Simulation summary

amorphous In-Ga-O with In:Ga = 1:5, Ga atom (bonded to 4 O; 3.66 Å from the defect) at an O vacancy holding two H (charge +2; as one H on metal and a hydroxyl; the missing O was bonded to 3 Ga; nearest metals Ga at 1.8 Å, Ga at 2.1 Å, Ga at 2.1 Å, Ga at 3.1 Å and Ga at 3.6 Å) by DFT-r2SCAN (remark: such values missed their lab check; a learned potential made the glass) → C_Q(⁷¹Ga) 20.0 MHz, asymmetry η$_Q$ of the quadrupole coupling tensor 0.68
amorphous Ga$_2$O$_3$ (a-Ga$_2$O$_3$), Ga atom (with a share of the trapped electrons; neighbours O at 1.93, 1.99, 2.00 and 2.01 Å; nearest metal Ga at 2.54 Å; 2.54 Å from the defect) at interstitial H (charge -1; as a hydroxyl; nearest metals Ga at 2.4 Å, Ga at 2.5 Å, Ga at 2.7 Å, Ga at 2.7 Å and Ga at 2.8 Å) by LAK on r2SCAN geometries (remark: such values missed their lab check; a learned potential made the glass; metals trap two of the electrons) → C_Q(⁷¹Ga) 22.5 MHz, asymmetry η$_Q$ of the quadrupole coupling tensor 0.75
amorphous Ga-Zn-O with Ga:Zn = 5:1, Ga atom (bonded to 4 O; 3.98 Å from the defect) at interstitial H (charge -1; as a hydroxyl; nearest metals Ga at 2.3 Å, Ga at 2.5 Å, Ga at 2.6 Å, Zn at 2.7 Å and Ga at 2.9 Å) by DFT-r2SCAN (remark: such values missed their lab check; a learned potential made the glass; metals trap two of the electrons; the sign means little, as η is near 1) → C_Q(⁷¹Ga) 14.0 MHz, asymmetry η$_Q$ of the quadrupole coupling tensor 0.99